ZrFeH (space group Pmma, #51) | AM05 | calculated energy gap: 0.00 eV
MgZn3SSe3 (space group P3m1, #156), (11-20)-oriented surface, 4.0 Å film | HSE06 | calculated energy gap: 3.93 eV